Calculations on the (100) surface of Cd4ZnS4Te (I-4m2) (4.1 Å film) with DFT-PBEsol yield a surface energy γ of 0.3 J/m^2.
With GAM, we obtain for the (110) surface of Na2Tl3Br5 (C2/m) (8.4 Å film) (remark: doubtful: it includes the strain energy of another functional's geometry) a surface energy γ of 0.2 J/m^2.
Calculations on the (110) surface of TiMnFePt (F-43m) (8.5 Å film) with DFT-PBEsol (remark: doubtful) yield a surface energy γ of 2.3 J/m^2.
Calculations on the (11-20) surface plane of Cr$_{2}$AlC (R3m) (7.0 Å thick) with DFT-PBEsol yield a surface energy γ of 2.9 J/m^2.
With DFT (LDA), we obtain for the (11-20) surface plane of Ti$_{4}$AlSnC$_{2}$ (P-6m2) (7.7 Å thick) (remark: doubtful: it includes the strain energy of another functional's geometry) a surface energy γ of 2.6 J/m^2.
Calculations on the (0 0 1) surface plane of TiNiSi-type YPdAl (11.5 Å thick) with PET-OMat-S (machine-learned potential) yield a surface energy γ of 1.3 J/m^2.
Calculations on the (0 1 0) surface plane of Pb$_{3}$S$_{2}$Se (P2$_{1}$/m) (8.4 Å thick) with DFT-PBEsol yield a surface energy γ of 0.4 J/m^2.
With DFT (LDA), we obtain for the (1 1 0) surface plane of CaSiN$_{2}$ (I-42d) (5.5 Å thick) (remark: doubtful: it includes the strain energy of another functional's geometry) a surface energy γ of 1.9 J/m^2.
Calculations on the (0 1 0) surface plane of Ti$_{3}$Cu$_{2}$Al$_{4}$ (C2/m) (4.2 Å thick) with hybrid DFT (HSE06) (remark: doubtful: it includes the strain energy of another functional's geometry) yield a surface energy γ of 1.7 J/m^2.
With WC, we obtain for the (1 1 0) surface plane of WMn$_{2}$Si (Fm-3m) (6.1 Å thick) (remark: doubtful: it includes the strain energy of another functional's geometry) a surface energy γ of 3.0 J/m^2.
Calculations on the (0 1 0) surface plane of In$_{2}$Al$_{3}$PAs$_{4}$ (Cm) (4.1 Å thick) with DFT-PBEsol yield a surface energy γ of 0.6 J/m^2.
Calculations on the (1 0 0) surface plane of Cs$_{5}$H$_{4}$Br (C2/m) (13.2 Å thick) with DFT-PBEsol yield a surface energy γ of 0.2 J/m^2.
Calculations on the (1 1 0) surface plane of Ti$_{4}$Ag$_{3}$ (I4/mmm) (8.1 Å thick) with PET-OMat-S (machine-learned potential) yield a surface energy γ of 1.6 J/m^2.
Calculations on the (101) surface of Ti4GeSi (P4/mcc) (3.9 Å film) with DFT-PBEsol yield a surface energy γ of 2.2 J/m^2.
Calculations on the (11-20) surface plane of Au$_{2}$Zn$_{3}$ (P-3m1) (8.6 Å thick) with hybrid DFT (HSE06) (remark: doubtful: it includes the strain energy of another functional's geometry) yield a surface energy γ of 0.8 J/m^2.
Calculations on the (1 1 0) surface plane of B2 VTc (8.5 Å thick) with r²SCAN+SOC yield a surface energy γ of 3.2 J/m^2.
Calculations on the (0 0 1) surface plane of ZrTiSn (P4/nmm) (7.7 Å thick) with r²SCAN+SOC yield a surface energy γ of 1.3 J/m^2.
Calculations on the (0 0 1) surface plane of FeTeO$_{3}$F (P2$_{1}$/c) (12.3 Å thick) with hybrid DFT (HSE06) (remark: not the ground state) yield a surface energy γ of 1.3 J/m^2.
With PET-OMat-S (machine-learned potential), we obtain for the (1 1 0) surface plane of Ti$_{4}$TaAl$_{5}$ (P2/m) (7.7 Å thick) a surface energy γ of 2.0 J/m^2.
Calculations on the (100) surface of Sr5S4Se (C2/m) (18.4 Å film) with r²SCAN+D3(BJ)-ATM yield a surface energy γ of 1.3 J/m^2.
Calculations on the (1 1 0) surface plane of MgHfCuZn (F-43m) (4.5 Å thick) with hybrid DFT (HSE06) (remark: doubtful: it includes the strain energy of another functional's geometry) yield a surface energy γ of 1.3 J/m^2.
Calculations on the (1 0 1) surface plane of Ta$_{3}$W$_{2}$Ru (P4/mmm) (12.1 Å thick) with MS-B86bl (remark: doubtful: it includes the strain energy of another functional's geometry) yield a surface energy γ of 3.4 J/m^2.
Calculations on the (0001) surface plane of VRh$_{3}$ (P6$_{3}$/mmc) (12.8 Å thick) with HSE12 (remark: doubtful: it includes the strain energy of another functional's geometry) yield a surface energy γ of 2.6 J/m^2.
Calculations on the (11-20) surface plane of EuAuAs (P6$_{3}$/mmc) (4.4 Å thick) with hybrid DFT (HSE06) (remark: doubtful: it includes the strain energy of another functional's geometry) yield a surface energy γ of 0.9 J/m^2.